Computed values

hexafluoroacetylacetone (enol) adsorbed on α-cristobalite SiO2(101) with 4.9 single silanols per nm², coverage 0.61 × 10¹⁴ cm⁻², molecular state; ωB97M-V//r2SCAN+rVV10 (remark: the same calculation in r2SCAN+rVV10 missed its lab check); adsorption energy (negative if bound) -0.74 eV